Compound; Case; Method; Remark; Result
a-HfO2 with OH coverage of 6.7 nm⁻²; "N atom (in C9H17N2Zr; bonded to 2 C and Zr, and to Hf of the surface) of the adsorbed product of the step O-H* + ZrCp(NMe2)3 → O-Zr(C5H5)(NMe2)2* + HNMe2, adsorbed at a surface density of 0.84 × 10¹⁴ per cm²"; PBEsol ΔSCF on r2SCAN+rVV10 geometries; "its lab check passed, but had no case like this; one small patch, and a learned potential made the glass; the product may have lower forms"; N 1s core ionization energy (relative to the vacuum level of the surface with no adsorbate, calibrated using one experimental peak) 402.43 eV
hydroxylated α-Al2O3(0001) surface with 15.3 bridging OH groups per nm²; "N atom (in a molecule with no bond to the surface; bonded to 2 C and Si; accepting an H bond from O; one of 2 alike) of intact adsorbed SiMe2(NMe2)2, adsorbed at a surface density of 0.73 × 10¹⁴ per cm²"; r2SCAN ΔSCF on r2SCAN+rVV10 geometries; its lab check passed, but had no case like this; N 1s core ionization energy (relative to the vacuum level of the surface with no adsorbate, calibrated using one experimental peak) 403.21 eV
β-Si3N4(0001) (6.0 NH2/nm², 6.0 NH/nm²); "N atom (in a molecule with no bond to the surface; bonded to 2 C and Si; accepting an H bond from N; one of 2 alike) of intact adsorbed SiH2(NEt2)2, adsorbed at a surface density of 0.67 × 10¹⁴ per cm²"; PBEsol ΔSCF on r2SCAN+rVV10 geometries; its lab check passed, but had no case like this; "N 1s core ionization energy (relative to the vacuum level of the surface with no adsorbate, calibrated using one experimental peak) 402.85 eV; ΔBE(N 1s) vs. the substrate peak 2.30 eV"
amorphous SiO2 with 4.1 OH per nm²; "N atom (in C6H18N3Sn; bonded to 2 C and Sn; one of 3 alike) of the adsorbed product of the step O-H* + Sn(NMe2)4 → O-Sn(NMe2)3* + HNMe2, coverage 0.69 per nm²"; r2SCAN ΔSCF on r2SCAN+rVV10 geometries; "its lab check passed, but had no case like this; one small patch, and a learned potential made the glass; the surface is metastable, as it has a lower form; the product may have lower forms"; N 1s core ionization energy (relative to the vacuum level of the surface with no adsorbate, calibrated using one experimental peak) 404.00 eV
bare GaAs (110) substrate; N atom (bonded to H and 2 Si, and to Ga of the surface) of intact adsorbed SiMe3(NHSiMe3), adsorbed at a surface density of 0.74 × 10¹⁴ per cm²; PBEsol ΔSCF on r2SCAN+rVV10 geometries; its lab check passed, but had no case like this; N 1s core ionization energy (relative to the vacuum level of the surface with no adsorbate, calibrated using one experimental peak) 403.67 eV
GaN(0001), with OH on three in four of the top Ga atoms and H2O on the rest; "N atom (in C5H16NSi, which has no bond to the surface; bonded to H, 2 C and Si; donating an H bond to O) of reacted SiMe3(NMe2) (turned into C5H16NSi (with H from the slab, with no bond to the surface)), coverage 0.95 per nm²"; r2SCAN ΔSCF on r2SCAN+rVV10 geometries; "its lab check passed, but had no case like this; the slab has an unscreened polarization field; the surface is metastable, as it has a lower form; the slab's own field lowers the top's lines by roughly 0.2 eV against the substrate's; other products may be lower"; "N 1s core ionization energy (relative to the vacuum level of the surface with no adsorbate, calibrated using one experimental peak) 406.22 eV; ΔBE(N 1s) vs. the substrate peak 4.01 eV; initial-state N 1s chemical shift referenced to the substrate signal 2.31 eV"
bare Cu(111); "N atom (bonded to 2 C and Mo, and to Cu of the surface; one of 2 alike) of intact adsorbed Mo(NtBu)2(NMe2)2, coverage 0.67 per nm²"; RPBE ΔSCF on r2SCAN+rVV10 geometries; its lab check passed, but had no case like this; N 1s core-level binding energy relative to EF (calibrated against one experimental peak) 398.63 eV
TiN(111), with a full layer of NH in the places of the next N; "surface N atom (bonded to 3 Ti, and to Si of the adsorbate; 0.1 Å above the adsorbate-free surface's top heavy atom) beside the adsorbed product of the step N-H* + SiH2(NEt2)2 → N-SiH2(NEt2)* + HNEt2, coverage 1.08 per nm²"; PBEsol ΔSCF on r2SCAN+rVV10 geometries; "its lab check passed, but had no case like this; an idealized termination; the product may have lower forms"; "N 1s core-level binding energy relative to EF (calibrated against one experimental peak) 396.59 eV; ΔBE(N 1s) vs. the substrate peak -0.84 eV"
AlN(10-10), with one NH2 on each top Al and one H on each top N; "surface N atom (bonded to 3 Al, and to Mg of the adsorbate; 1.7 Å below the adsorbate-free surface's top heavy atom) beside the adsorbed product of the step N-H* + MgCp2 → N-Mg(C5H5)* + CpH, coverage 1.08 per nm²"; r2SCAN ΔSCF on r2SCAN+rVV10 geometries; "its lab check passed, but had no case like this; the product may have lower forms"; "N 1s core ionization energy (relative to the vacuum level of the surface with no adsorbate, calibrated using one experimental peak) 400.54 eV; ΔBE(N 1s) vs. the substrate peak -0.32 eV; initial-state N 1s chemical shift referenced to the substrate signal -0.28 eV; final-state component of the N 1s CLS (referenced to the substrate line) -0.04 eV"
Mo(110), with half a layer of O in threefold hollows (2×1); "N atom (in C6H14N; bonded to 2 C, and to 2 Mo of the surface) of the adsorbed product of the step SiH3(NiPr2) → SiH3* + NiPr2*, coverage 0.89 per nm²"; PBEsol ΔSCF on r2SCAN+rVV10 geometries; "its lab check passed, but had no case like this; the product may have lower forms"; N 1s core-level binding energy relative to EF (calibrated against one experimental peak) 397.99 eV
bare monoclinic ZrO2(-111); "N atom (bonded to 2 C and Sn, and to Zr of the surface; one of 2 alike) of intact adsorbed Sn(NMe2)4, coverage 0.75 per nm²"; HSE06 ΔSCF on r2SCAN+rVV10 geometries; its lab check passed, but had no case like this; N 1s core ionization energy (relative to the vacuum level of the surface with no adsorbate, calibrated using one experimental peak) 403.05 eV
amorphous InGaZn4O7 with an amorphous HfO2 overlayer; "added N atom (bonded to 1 Ga at 1.83 Å and 3 Zn at 1.99 to 2.05 Å; 1.9 Å into the amorphous InGaZn4O7 from the interface) at an O vacancy with 2 N in place of 2 O beside it (charge +6; 1.3 Å into the amorphous InGaZn4O7 from the interface) in a stack"; HSE06 ΔSCF; "atoms' shifts narrowly missed their lab check; one small model of the interface; includes a wider rearrangement of the stack; an unsure alignment; atoms move off their sites; the defect has rebonded away from its first site"; N 1s core-level binding energy referenced to the a-InGaZn4O7 VBM (calibrated against one experimental line) 394.95 eV
OH/4H-SiC(0001) (1 OH on every top-layer Si); "N atom (bonded to 2 C and Zr; accepting an H bond from O; one of 4 alike) of intact adsorbed Zr(NMe2)4, adsorbed at a surface density of 1.02 × 10¹⁴ per cm²"; r2SCAN ΔSCF on r2SCAN+rVV10 geometries; "its lab check passed, but had no case like this; an idealized termination; at best metastable, as a reacted form is lower"; N 1s core ionization energy (relative to the vacuum level of the surface with no adsorbate, calibrated using one experimental peak) 402.64 eV
clean silicon (111) surface with its 2×2 adatom–rest-atom reconstruction; N atom (bonded to 2 H and C) of intact adsorbed aniline, adsorbed at a surface density of 0.65 × 10¹⁴ per cm²; HSE06 ΔSCF on r2SCAN+rVV10 geometries; the real surface's full reconstruction is left out; N 1s core ionization energy (relative to the vacuum level of the surface with no adsorbate, calibrated using one experimental peak) 404.14 eV
bare Pt(111); "N atom (in C6H14NSi; bonded to 2 C and Si) of reacted SiH3(NiPr2) (split into C6H14NSi (on Pt) and 3 × H (on Pt)), coverage 0.94 per nm²"; r2SCAN ΔSCF on r2SCAN+rVV10 geometries; "its lab check passed, but had no case like this; other products may be lower"; N 1s core-level binding energy relative to EF (calibrated against one experimental peak) 397.78 eV
bare cubic TaN(100), distorted; "N atom (in C6H18N3Sn; bonded to 2 C and Sn, and to Ta of the surface; one of 2 alike) of reacted Sn(NMe2)4 (split into C6H18N3Sn (on Ta) and C2H6N (on Ta)), coverage 0.65 per nm²"; RPBE ΔSCF on r2SCAN+rVV10 geometries; "its lab check passed, but had no case like this; the thin slab distorts; the surface is metastable, as it has a lower form; the slab is probably too thin, so it may be 0.4 eV off; other products may be lower"; "N 1s core-level binding energy relative to EF (calibrated against one experimental peak) 399.18 eV; ΔBE(N 1s) vs. the substrate peak 0.73 eV"